## S4 Sn1 Y2 (space group C2/m, #12)
r2SCAN+rVV10 results
G: 26.1 GPa
Young's modulus: 67.2 GPa
Poisson's ratio ν: 0.29
theoretical density: 3.86 g/cm^3
B: 51.0 GPa
universal anisotropy factor A_U: 0.30

## La2 O7 Pt2 (space group Fd-3m, #227)
r2SCAN results
G: 78.1 GPa
Young's modulus: 206 GPa
Poisson's ratio ν: 0.32
theoretical density: 8.85 g/cm^3
B: 192 GPa
universal anisotropy factor A_U: 0.22

## C18H17NO (space group P-1, #2)
r2SCAN+rVV10 results
G: 5.4 GPa
Young's modulus: 14.2 GPa
Poisson's ratio ν: 0.32
theoretical density: 1.37 g/cm^3
B: 12.4 GPa
universal anisotropy factor A_U: 1.9

## Hf2N (space group I41/amd)
r2SCAN results
G: 98.7 GPa
Young's modulus: 253 GPa
Poisson's ratio ν: 0.28
theoretical density: 13.2 g/cm^3
B: 189 GPa
universal anisotropy factor A_U: 0.15